crystal; system; method; result
bare Si(100), with buckled dimers (p(2×2)); recoil ejection of Si from the surface, kick along the outward normal to the Si atom, which has 4 Si-Si bonds to the surface and lies 1.46 Å below the highest atom, 1.18 nm² cell at 0 K, one trajectory after a recoil of 10.49 eV; r²SCAN molecular dynamics; "F_restoring on Si at t = 58.78 fs 1.76 eV/Å; F_restoring on Si at t = 72.53 fs 1.36 eV/Å; F_restoring on Si at t = 89.35 fs 0.88 eV/Å; F_restoring on Si at t = 109.74 fs 0.40 eV/Å"
bare α-quartz SiO2(0001), closed by siloxane bridges; recoil ejection of Si from the surface, PKA: Si with 4 Si–O bonds to the surface, depth from topmost atom: 0.63 Å, E_PKA = 26.31 eV, direction: outward normal, cell: 1.44 nm², temperature: 0 K, one trajectory; r²SCAN molecular dynamics; "F_restoring on Si at t = 37.79 fs 3.06 eV/Å; F_restoring on Si at t = 48.19 fs 1.92 eV/Å; F_restoring on Si at t = 58.22 fs 1.43 eV/Å; F_restoring on Si at t = 71.94 fs 0.60 eV/Å; F_restoring on Si at t = 84.36 fs 0.35 eV/Å"